[r2SCAN-L] orthorhombic PtGeTe (space group Pca21) (remark: doubtful: the gap is so narrow that the bands may be crossed or inverted): computed smallest direct gap = 0.615 eV
[DFT-HSE06] tetragonal YCoSb2 (space group P4/nmm): density of states within about 0.4 eV of the Fermi level = 0.388 states/eV per atom, spin polarisation near the Fermi level = -39.82 %, largest spin moment on one atom = 1.789 μB
[DFT-HSE06] YRhZn (space group P31m): density of states within about 0.4 eV of the Fermi level = 0.419 states/eV per atom
[DFT-r2SCAN] monoclinic SbIn3S6 (space group P21/m): mean distance from Sb to its 7 nearest neighbours = 2.882 Å
[DFT (LDA)] orthorhombic Ta2Ge (space group Pnma), (100)-oriented surface, thickness t = 10.2 Å: work function = 3.46 eV
[HSE06@PBE] Sr2PdO3 (space group Immm), (001) surface, 12.7 Å film: ionization energy = 4.09 eV
[DFT-PBEsol] monoclinic TaPt3Ni (space group C2/c), (001)-oriented surface, thickness t = 8.9 Å: density of states within about 0.2 eV of the Fermi level = 1.024 states/eV per atom
[SOGGA11] Mg2Zn3S4Se (space group Imm2), neutral Zn vacancy (site 1 of 3), 30-atom cell (remark: doubtful: the moment doesn't fit the electron count, so bands are partly filled on this k-mesh): net spin moment of the cell = 0.742 μB, largest spin moment on one atom = 0.119 μB
[MACE-MPA-0 (machine-learned potential)] Mn2AsSb (space group P-6m2), (11-20) surface, 3.7 Å film: surface energy = 0.69 J/m2
[DFT-r2SCAN] monoclinic Ge7S2Se2Te3 (space group Cm), antimony-on-germanium substitution (site 6 of 7), substitution level 1/28: lattice constant a = 7.792 Å, lattice constant b = 4.037 Å, lattice constant c = 22.82 Å, mean distance from the doped site to its 6 nearest neighbours = 3.073 Å, change in volume per atom = 1.055 %
[HISS+SOC] Rb2AgNbS4 (space group Fddd): computed smallest direct gap = 3.580 eV
[HSE06+D3] rhombohedral LuH2Br (space group R-3m), 2D slab, 1-layer-thick film: computed smallest direct gap = 2.808 eV